At the HSE06-D3(BJ)//r2SCAN+rVV10 level, the reaction SnCl4(g) → SnCl3* + Cl* (dissociative adsorption) at two top atoms that surface each other across a trough (bare Si and bare Si) on otherwise H-covered Si(110) (1.25 nm² cell) (remark: not checked against measurements) shows a reaction energy relative to the separated reactants of -3.38 eV.